Calculated properties

| Formula | Space group | Case | Theory | Remark | Result |
|---|---|---|---|---|---|
| the reaction SiHCl3* → SiCl3* + H* on Si-terminated tetragonal MoSi2(112) precovered with 16.9 Si per nm² | - | 1.24 nm² cell | harmonic transition-state theory on optB88-vdW//rev-vdW-DF2 | the same calculation in rev-vdW-DF2 missed its lab check on clean surfaces' barriers; the surface itself rearranges; the layer rearranges into a lower form than its reference; the layer has a lower arrangement that the search missed; counts from the reactant's rearranged layer; may be too fast, as any rise to the separated fragments isn't counted | log₁₀ of the forward rate constant k_f (s⁻¹) at 200 °C 9.2; log₁₀ of the forward rate constant k_f (s⁻¹) at 300 °C 9.8; log₁₀ of the forward rate constant k_f (s⁻¹) at 400 °C 10.2 |
| adsorbate-free Si0.5Ge0.5(100)-p(2×2) (buckled dimers) | - | etch step (*Ge)(*GeF)(*Si)SiF → the surface without it + SiF2(g) (SiF2 leaving, with its neighbour's F; once the site has reacted with 1 F2), simulation box with 1.22 nm² in-plane area | r²SCAN+rVV10 | for the first to leave a perfect terrace; its k-points omit Γ, so the gap may be too wide; one random arrangement of the alloy | highest occupied orbital energy ε_HOMO of the slab relative to E_vac (post-step, any volatile product removed) -4.99 eV; bottom of the slab's unoccupied states relative to vacuum at the end of the step, with any evolved gas removed -4.51 eV |
| gaseous Si(NEt2)(OMe)2 | - | name: (diethylamido)dimethoxosilicon | binary-encounter-Bethe (BEB) theory on G0W0 levels//ωB97X-D3(BJ) | not checked against measurements | ⟨σ_ion v⟩ for Maxwellian electrons at kT_e = 2 eV 8e-16 m³/s; ⟨σ_ion v⟩ for Maxwellian electrons at kT_e = 3 eV 5.6e-15 m³/s; ⟨σ_ion v⟩ for Maxwellian electrons at kT_e = 5 eV 3.5e-14 m³/s; ⟨σ_ion v⟩ for Maxwellian electrons at kT_e = 10 eV 1.8e-13 m³/s |
| monoclinic HfO2 | - | Mg_Hf-S_O associate, charge 0, on the O site with 3 Hf at 2.04 to 2.14 Å, atom: Mg with 6 O at 1.96 to 2.39 Å and 1 S at 2.66 Å, part of the defect | PBEsol ΔSCF on r²SCAN geometries | such values missed their lab check, which had only other elements; the frozen core may make Mg's shifts 10 to 20% too large | Mg 2p core-level shift with respect to Mg_Hf in the -2 charge state 0.74 eV |
| Al3Pd2 | No. 164 | mode I cleavage on (11-20), Ni2Al3-type structure | r2SCAN meta-GGA | this method missed its lab check; leaves out plastic flow and lattice trapping | ideally brittle (Griffith) mode I toughness, minimised over crack front orientation 0.78 MPa m^0.5; Griffith K_Ic for the toughest crack-front direction 0.80 MPa m^0.5 |
| amorphous InGaZnO4 with 6.9 OH per nm² | - | band of the O-H stretch of weakly hydrogen-bonded OH bonded to Ga (one mode per cell) at the reacting site before the step O-H* + SiH3(NiPr2) → O-SiH3* + HNiPr2, 1.2 nm² cell | r²SCAN+rVV10 | not checked against measurements; one small patch, and a learned potential made the glass | infrared band strength per cell for out-of-plane polarisation 0.8 km/mol |
| Nb interstitial impurity inside a free-standing trigonal-prismatic (2H) MoS2 monolayer | - | - | dielectric-dependent range-separated hybrid r²SCAN | the same atoms are lower as another defect; such values missed their lab check | (0/-) level relative to the valence band maximum 1.64 eV; (0/-) level's depth below the conduction band minimum 1.11 eV; defect level ε(0/-1) with respect to the vacuum level -5.02 eV |
| W_i in amorphous In2O3 | - | +6 charge state, Fermi level at the middle of the gap, averaged over supercells using the most stable site in each | HSE06 on r²SCAN geometries | not checked against measurements; a learned potential made the glass | solution energy relative to a free tungsten atom -16.79 eV |
| the aqueous oxidation of the Si-H bond of Si(SiH3)2(OH)-H (a cluster model of silicon) by H2O2 with NH3 | - | 3 further explicit waters, etchant at 1 mol/L, its parts already together, multistep oxidation | ωB97M-V/C-PCM//B3LYP-D4 | this method missed its lab check | ΔG of the reactant complex vs. separated reactants (25 °C) 21.9 kJ/mol; ΔG_TS1 referenced to the separate reactants (Si–O bond making and H transfer, T = 25 °C) 42.9 kJ/mol; G_rel of the intermediate (adduct, 25 °C, separated reactants as reference) 32.5 kJ/mol; Gibbs free energy of TS2 (H–O bond formation, Si–H and O–O bond cleavage) relative to the separated reactants at 25 °C 104.1 kJ/mol; Gibbs free energy of the product complex relative to the separated reactants at 25 °C -410.8 kJ/mol |
| amorphous Al2O3 with 0.9 HBr nm⁻² adsorbed on the clean surface | - | periodic surface cell, 1.11 nm² in area | r²SCAN+rVV10 | a rebuilt layer, which a real surface needn't reach; one patch of a glass that a learned potential made | q_O from Bader analysis before modification, averaged over surface O that will bond to 1 added H -1.68 e; average Bader charge on surface O atoms with 1 added H, after surface modification -1.48 e; avg. O-Al back bond length, surface before modification, intact bonds, surface O with 1 added H 1.719 Å; post-modification average O–Al back-bond distance (unbroken bonds) at surface O sites with 1 added H 1.856 Å |
| α-cristobalite SiO2(101) slab with single (Q3) silanols at a coverage of 4.9 nm⁻² | - | surface O atom (bonded to Si, and to Si of the adsorbate; 0.3 Å below the adsorbate-free surface's top heavy atom) beside the adsorbed product of the step O-SiMe(OMe)2* + O3 → O-Si(OMe)2(OOOMe)* (earlier: SiMe(OMe)3 binds at O-H and loses OMe as MeOH), θ = 0.61 nm⁻² | r²SCAN ΔSCF on r²SCAN+rVV10 geometries | its lab check passed, but had no case like this; the product may have lower forms | E_B(O 1s) (adsorbate-free surface E_vac = 0, calibrated to one experimental line) 538.28 eV; O 1s chemical shift referenced to the substrate's own O 1s line 0.31 eV; O 1s BE shift from the substrate line (initial-state part only) 0.28 eV; final-state contribution to the O 1s core-level shift relative to the substrate peak 0.03 eV |
| c-AsB | - | Va_As center, total spin moment of 1 μB in the 0 charge state and 0 μB in the -1 charge state | HSE06 hybrid DFT | the same atoms are lower as another defect; the spin is unsure; may be a broken-symmetry spin state | configuration coordinate displacement ΔQ for the 0/-1 transition 0.83 amu^½ Å; max. atomic displacement, 0/-1 0.04 Å |